Calculated properties

compound  space group  system  theory  remark  result
monoclinic gallium sesquioxide  -  Ca-vacancy pair (Ca_Ga–Vac_O), charge +3, spin 1, on the Ga site with 4 O at a mean 1.84 Å and the O site with 3 Ga at a mean 1.91 Å, about C1 symmetry, nucleus: Ga with 4 O at 1.82 to 1.86 Å, 3.38 Å from the atom with the most spin  r²SCAN on HSE06 geometries  -  net spin on the atom (in its Voronoi cell) -0.002 electrons
rhombohedral lanthanum aluminium oxide  R-3c  Ca-F pair (Ca_La–F_O), in its lowest form at each charge  HSEsol  rough, as the host's stress is far from linear; depends on the cell's size; not checked against measurements  pressure coefficient of the transition level's height above the valence band (+1/0) -3 meV/GPa; pressure coefficient of the transition level's depth below the conduction band (+1/0) -8 meV/GPa
amorphous ternary oxide containing indium and gallium in a mole ratio of 1 to 2  -  In atom (with a share of the trapped electrons; neighbours O at 2.12, 2.19 and 2.28 Å; H at 2.18 Å; nearest metal In at 2.87 Å; 2.06 Å from the defect) at an O vacancy holding one H (charge -1; as H on metal; the missing O was bonded to 1 In and 2 Ga; nearest metals Ga at 1.8 Å, In at 2.1 Å, Ga at 2.4 Å, In at 3.0 Å and Ga at 3.6 Å)  r2SCAN  such values missed their lab check, which had only other elements; a learned potential made the glass; it may ionize in a larger cell; metals trap two of the electrons, and in HSE06 such forms are almost never as stable as charge +1  quadrupole coupling C_Q of ¹¹⁵In -322 MHz; field-gradient asymmetry η 0.35
amorphous HfO2 on amorphous SiO2  -  Si atom (bonded to 1 H at 1.45 Å and 3 O at 1.63 to 1.64 Å; bonded to the added H; 0.2 Å into the amorphous SiO2 from the interface) at interstitial H (charge -1; 0.4 Å into the amorphous SiO2 from the interface) in a stack  r²SCAN ΔSCF on HSE06 geometries  atoms' shifts narrowly missed their lab check; one small model of the interface; includes a wider rearrangement of the stack; the frozen core made Si's shifts 12% too large in test molecules  core-level Si 2p binding-energy shift (relative to the mean line inside the amorphous SiO2 without the defect) -1.20 eV
InN(0001) with H background coverage around the reaction site  -  reaction SiH2(g) + NH2* → NH(SiH3)* (insertion in a surface bond) at a surface In atom, H on three top atoms in four, a neighbouring In bears H, 1.30 nm² cell  HSE06-D3(BJ)//r²SCAN+rVV10  not checked against measurements; a higher saddle may lie on the way; the surface rearranged as it relaxed  activation barrier (from the adsorbed state) 3.53 eV; reverse barrier 2.67 eV
phosphorus-doped In2O3 (Ia-3) with [P_In] = 1.9×10²¹ cm⁻³ (6.25% of that sublattice)  -  periodic array of neutral dopants, site beside 6 O, at the undoped r2SCAN lattice, site symmetry 2, no spin-orbit coupling  TASK on r²SCAN geometries  the same calculation in HSE06 missed its lab check; the host is distorted throughout the cell  calculated change in the band gap (undoped host with as many electrons in jellium) -0.197 eV; rise of the absorption edge (undoped host with as many electrons in jellium) 2.093 eV; optical effective mass (undoped host with as many electrons in jellium) 0.704 m_e; unscreened plasma energy (undoped host with as many electrons in jellium) 2.73 eV
wurtzite GaN  P63mc  Al on Ga's site next to a vacancy of N, net spin 1 μB at charge +2 and 0 μB at charge +1  HISS + one-dimensional multiphonon theory with HSE06 coupling  one charge is never the lowest (negative U); the pair isn't bound at some charges; other routes probably dominate; such values missed their lab check badly, and real capture can be far faster  direct multiphonon capture cross-section at 300 K (electron capture at charge +2) 8.9e-24 cm²
RuCl2(CO)3 on the (0001) surface of ruthenium precovered with 7.9 CO species per nm²  -  1.02 nm² cell  optB88-vdW//rev-vdW-DF2  the same calculation in rev-vdW-DF2 missed its lab check on clean surfaces  adsorption energy (negative if bound) -2.37 eV
thermal ALD of TiN on N/Ti-terminated TiN(100) from Ti(N(CH3)2)2Cl2, then H2, then NH3  -  doses: 10 Pa for 2 s then 100 Pa for 10 s then 100 Pa for 10 s, with 5 s purges  a mean-field microkinetic model on optB88-vdW//rev-vdW-DF2 (worse than guessing on published processes)  this model missed its lab check; the model lacks some of a nitride's states, so a lack of growth may be false; growth from the precursor alone may be false; the model has no sink for the precursor's carbon, so any that stays limits growth; no growth of TiN; that may be false, as this functional puts deposition too far uphill  net N growth per cycle (100 °C) 0.00 atoms/nm²; net Ti growth per cycle (100 °C) 0.00 atoms/nm²; net N growth per cycle (200 °C) 0.00 atoms/nm²; net Ti growth per cycle (200 °C) 0.00 atoms/nm²; net N growth per cycle (300 °C) 0.00 atoms/nm²; net Ti growth per cycle (300 °C) 0.00 atoms/nm²
rhodium monosilicide  Pnma  free-standing [100] nanowire (d = 0.61 nm), 12 atoms per repeat, as Rh6Si6  r2SCAN  -  share of the bulk's bonds lost in the ideal cut (bonds of up to 2.89 Å) 33 %; share of undercoordinated atoms in the ideal cut 92 %
amorphous In-Ga-Zn-O (In:Ga:Zn = 2:3:1)  -  O atom (bonded to 1 In and 2 Ga; 2.87 Å from the defect) at an O vacancy holding two H (charge +2; as one H on metal and a hydroxyl; the missing O was bonded to 1 In, 2 Ga and 1 Zn; nearest metals Ga at 1.8 Å, Ga at 2.3 Å, In at 2.4 Å, Zn at 2.8 Å and Ga at 3.4 Å)  r2SCAN  not checked against measurements; a learned potential made the glass; without the cell's charged background, about 0.2 eV higher per unit of positive charge; with the core hole its sign may differ  initial-state O 1s binding-energy shift (relative to its element's mean in the defect-free film) 0.46 eV; initial-state O 1s binding-energy shift (relative to the same atom without the defect) 0.23 eV
amorphous In-Ga-Zn-O (In:Ga:Zn = 1:3:6)  -  Zn atom (bonded to 4 O; 2.69 Å from the defect) at interstitial H (charge -1; as a hydroxyl; nearest metals Zn at 2.4 Å, In at 2.6 Å, Ga at 2.6 Å, Ga at 2.6 Å and Zn at 2.7 Å)  HSE06 on r²SCAN geometries  such values missed their lab check; a learned potential made the glass; metals trap two of the electrons, and in HSE06 such forms are almost never as stable as charge +1; the sign means little, as η is near 1  quadrupole coupling C_Q of ⁶⁷Zn 14.2 MHz
indium monophosphide  F-43m  substitutional Mn on the In site at the P core of the Lomer edge dislocation, Burgers vector 1/2⟨110⟩, line along ⟨110⟩, glide plane (001), core structure: 5/7 ring, one defect per 16.7 Å of line  r2SCAN  this method missed its lab check in Si; the crystal between the cell's cores is strongly sheared  binding energy to the dislocation (positive if they attract, charge 0) 0.53 eV
surface reaction SiH4* → SiH3* + H* on silicon-terminated tetragonal MoSi2(112) precovered with 9.7 CO/nm²  -  1.24 nm² cell  optB88-vdW//rev-vdW-DF2  the same calculation in rev-vdW-DF2 missed its lab check on clean surfaces' barriers; the layer has a lower arrangement that the search missed; the surface itself rearranges; may include a further rebuilding of the surface; the top lies below the separated reactants or products  energy of the transition state relative to the gas-phase reactant 0.59 eV
hydroxylated monoclinic HfO2(-111), with 2.3 terminal OH and 2.3 bridging OH per nm²  -  surface O atom (bonded to Hf, and to W of the adsorbate; accepting an H bond from O; level with the adsorbate-free surface's top heavy atom) beside the adsorbed product of the step O-W(NtBu)2(NMe2)* + H2O → O-W(NtBu)2(OH)* + HNMe2 (earlier: W(NtBu)2(NMe2)2 binds at O-H and loses NMe2 as HNMe2), coverage 0.76 per nm²  r²SCAN+rVV10  the product may have lower forms  bond length O-Hf 2.09 Å; bond length O-W (to the adsorbate) 1.85 Å; hydrogen-bond length from H to its acceptor (accepted from O) 2.12 Å
bare monoclinic ZrO2(001)  -  ordered monolayer of the amine C18H39N (R-NH2 → RNH2*, R = octadecyl)  optB88-vdW on rev-vdW-DF2 geometries  not checked against measurements; the surface may rebuild to a lower form; a small difference, which magnifies errors; at one density or more, includes a rearrangement of the surface  reaction energy per added molecule (on going from 2.48 to 3.73 per nm², negative if favourable) -3.8 eV
Si(111)-2×2 with adatoms plus rest atoms, clean  -  C atom (in C2H5S; bonded to 3 H and C) of reacted EtSH (split into C2H5S (on Si) and H (on Si)), coverage 0.65 per nm²  r²SCAN+rVV10  the real surface's full reconstruction is left out; other products may be lower  bond length C-H 1.09 Å; bond length C-C 1.52 Å; height above the adsorbate-free surface's top heavy atom 2.7 Å
gas-phase reaction Al(CH3)2I + HI → Al(CH3)I2 + CH4  -  -  PBE0-D3(BJ)//ωB97X-D3(BJ)  -  reaction enthalpy at 298 K -147.1 kJ/mol
tungsten mononitride  Pm-3m  Pt diffusing interstitially  RPBE on r²SCAN geometries  not checked against measurements  migration barrier (in all three dimensions) 3.79 eV; solution energy at the highest saddle (against bulk Pt) 7.78 eV; energy of the true interstitial above the lowest form, where it takes a host atom's site 0.58 eV; migration barrier as a true interstitial, never resting on a host atom's site 3.21 eV
surface reaction WOF4* → WOF3* + F* on silicon-terminated tetragonal WSi2(112) precovered with 4.8 CH3/nm²  -  1.24 nm² cell  rev-vdW-DF2  this method missed its lab check on clean surfaces' barriers; the layer rearranges into a higher form than its reference, and a lower one may exist  activation barrier from the adsorbed reactant 1.26 eV; energy of the transition state relative to the gas-phase reactant 0.90 eV
bare TiC(100) surface  -  ordered monolayer of the carboxylic acid C9H18O2 (R-COOH → RCOO* + ½ H2, R = octyl), 3.57 molecules per nm², 1 per cell  optB88-vdW on rev-vdW-DF2 geometries  not checked against measurements  reaction energy per molecule (from the uncoated surface and the gas, negative if favourable) -2.05 eV
amorphous ternary oxide containing indium and gallium in a mole ratio of 2 to 1  -  O atom (bonded to 3 In and 1 Ga; 2.85 Å from the defect) at an O vacancy holding one H (charge +1; as H on metal; the missing O was bonded to 1 In and 2 Ga; nearest metals Ga at 1.8 Å, Ga at 2.0 Å, In at 2.6 Å, In at 3.3 Å and In at 3.3 Å)  HSE06 on r²SCAN geometries  such values missed their lab check; a learned potential made the glass  quadrupole coupling C_Q of ¹⁷O 2.25 MHz
wurtzite aluminium nitride  P63mc  Hf-Ti pair (Hf_Al–Ti_Al), charge +1, spin 1/2, about Cs symmetry, nucleus: Hf with 5 N at 2.01 to 2.90 Å, part of the defect, 3.15 Å from the atom with the most spin  DD-PBE0 on HSE06 geometries  -  net spin on the atom (in its Voronoi cell) 0.030 electrons
amorphous In-Ga-Zn-O (In:Ga:Zn = 1:3:2)  -  Ga atom (bonded to 4 O; 2.92 Å from the defect) at an O vacancy (charge +2; the missing O was bonded to 1 In and 2 Ga; nearest metals In at 2.2 Å, Ga at 2.4 Å, Ga at 2.8 Å, Ga at 2.9 Å and Zn at 3.0 Å)  HSE06 on r²SCAN geometries  such values missed their lab check; a learned potential made the glass; the sign means little, as η is near 1  quadrupole coupling C_Q of ⁷¹Ga 20.1 MHz